Q: What does HSE06+D3(BJ) give for an O vacancy near the interface of amorphous Al2O3 on SnO(001) (2.8 Å into the SnO from interface 2, at a site bonded to 4 Sn) (remark: one site in one model; one charge is only metastable; not converged with the cell's size; this method missed its lab check)?
A: The thermodynamic charge transition level ε(+2/+1) referenced to the SnO valence band maximum is -0.13 eV, the energy from the +2/+1 defect transition level up to the SnO CBM is 0.37 eV, the thermodynamic transition level ε(+2/+1) relative to the valence band maximum of amorphous Al2O3 is 3.17 eV and the separation between the amorphous Al2O3 conduction-band edge and the +2/+1 trap level, E_C − E_t is 2.27 eV.